First-principles data

crystal & symmetry & case & functional & result & measured \\
\hline
NaH$_2$AlCO$_5$ & Imma & +2% [001] uniaxial strain, lateral dimensions fixed & PBEsol & mean distance to the nearest neighbour 1.346 Å; shortest distance from Na to its first shell of neighbours 2.408 Å; longest distance from Na to its first shell of neighbours 2.464 Å & - \\
CdI2-type hafnium disulfide & - & shear strain of +2.25% between the [1$\bar{1}$00] and [11$\bar{2}$0] directions & HSE06 & calculated band gap 1.60 eV & unstrained HfS2 (P-3m1): band gap = 1.96 eV \\